[WC] HfMoN2 [P-6m2], O_N defect, 1 in 18: density of states within about 0.4 eV of the Fermi level = 0.316 states/eV per atom
[PET-OMAD-S+D3(BJ) (machine-learned potential)] WMoSe3Te [Pmn21]: bulk modulus = 70 GPa
[HSE] Li2TaNbO6 [C2]: calculated band gap = 5.3 eV
[GGA-PBEsol] ordered Cd0.5Hg0.5S [R3m], (11-20) slab, 8.3 Å film: surface energy = 0.3 J/m²
[PW91] ordered Hf0.625Zr0.375Si [C2] (remark: doubtful: it includes the strain energy of another functional's geometry): energy of mixing from ZrSi and HfSi in the Cmcm structure = -0.572 meV/atom
[r²SCAN] AuInSn [C2/m]: formation energy = -0.1 eV per atom
[GGA-PBEsol] HfTi2N3 [P2/m], S_N defect (site 4 of 4), 1 in 12: density of states within about 0.4 eV of the Fermi level = 0.418 states/eV per atom
[rev-vdW-DF2] gamma-GaSe [R3m], sheet, 1 layer: electron affinity = 4.1 eV; vs expt.: GaSe (phase not stated): electron affinity = 3.35 eV